Computed values

Formula & Theory & Remark & Unrelaxed work of adhesion [J m-2] & Interlayer distance [Å] & Contact work function [eV] & ΔE$_{vac}$ on adding the sheet [eV] \\
\hline
monolayer phosphorene on W(111) & r²SCAN+rVV10 & the sheet didn't stay whole & 5.916 & 1.458 & 4.223 & 0.599 \\